First-principles data

r²SCAN+rVV10 run on CdAlSbS [R3m, #160] finished: Δa/a0 in percent at a ΔV/V0 of 1% = 0.35, relative change in cell parameter c (%) for a relative volume change of 1% = 0.30
DFT (r2SCAN) run on BiGaO3 [P4mm, #99] finished: Δa/a0 in percent at a ΔV/V0 of 1% = 0.18, relative change in cell parameter c (%) for a relative volume change of 1% = 0.65
r²SCAN+rVV10 run on germanium telluride [Pnma, #62] finished: Δa/a0 in percent at a ΔV/V0 of 1% = 0.38, relative change in lattice constant b (%) for a volume expansion of 1% = -0.01, relative change in cell parameter c (%) for a relative volume change of 1% = 0.63
DFT (r2SCAN) run on Dy3GaO6 [Cmc21, #36] finished: Δa/a0 in percent at a ΔV/V0 of 1% = 0.35, relative change in lattice constant b (%) for a volume expansion of 1% = 0.39, relative change in cell parameter c (%) for a relative volume change of 1% = 0.26
r²SCAN+U run on Ba3CoO5 [I4/mcm, #140] finished: Δa/a0 in percent at a ΔV/V0 of 1% = 0.40, relative change in cell parameter c (%) for a relative volume change of 1% = 0.20
DFT (r2SCAN) run on beta-tellurium trioxide finished: Δa/a0 in percent at a ΔV/V0 of 1% = 0.47, relative change in cell parameter c (%) for a relative volume change of 1% = 0.06
DFT (r2SCAN) run on CaB5O7F3 [Cmc21] finished: Δa/a0 in percent at a ΔV/V0 of 1% = 0.18, relative change in lattice constant b (%) for a volume expansion of 1% = 0.34, relative change in cell parameter c (%) for a relative volume change of 1% = 0.48
DFT (r2SCAN) run on PrNiSb2 [P4/nmm, #129] finished: Δa/a0 in percent at a ΔV/V0 of 1% = 0.29, relative change in cell parameter c (%) for a relative volume change of 1% = 0.42
DFT (r2SCAN) run on Co8Al [I4/mmm, #139] finished: Δa/a0 in percent at a ΔV/V0 of 1% = 0.33, relative change in cell parameter c (%) for a relative volume change of 1% = 0.34
r²SCAN+rVV10 run on Te2SO7 [Pmn21] finished: Δa/a0 in percent at a ΔV/V0 of 1% = 0.06, relative change in lattice constant b (%) for a volume expansion of 1% = 0.44, relative change in cell parameter c (%) for a relative volume change of 1% = 0.50
r²SCAN+rVV10 run on Tb6FeSb2 [P-62m] finished: Δa/a0 in percent at a ΔV/V0 of 1% = 0.29, relative change in cell parameter c (%) for a relative volume change of 1% = 0.43
DFT (r2SCAN) run on SrCaSn [Pnma, #62] finished: Δa/a0 in percent at a ΔV/V0 of 1% = 0.41, relative change in lattice constant b (%) for a volume expansion of 1% = 0.24, relative change in cell parameter c (%) for a relative volume change of 1% = 0.35
DFT (r2SCAN) run on MgHg2 [I4/mmm, #139] finished: Δa/a0 in percent at a ΔV/V0 of 1% = 0.43, relative change in cell parameter c (%) for a relative volume change of 1% = 0.14
DFT (r2SCAN) run on HfFeGe [P-62m, #189] finished: Δa/a0 in percent at a ΔV/V0 of 1% = 0.31, relative change in cell parameter c (%) for a relative volume change of 1% = 0.39
r²SCAN+rVV10 run on YGaTe3 [Ama2, #40] finished: Δa/a0 in percent at a ΔV/V0 of 1% = 0.09, relative change in lattice constant b (%) for a volume expansion of 1% = 0.69, relative change in cell parameter c (%) for a relative volume change of 1% = 0.21
DFT (r2SCAN) run on FeCo6Ga5 [Cmmm] finished: Δa/a0 in percent at a ΔV/V0 of 1% = 0.34, relative change in lattice constant b (%) for a volume expansion of 1% = 0.35, relative change in cell parameter c (%) for a relative volume change of 1% = 0.30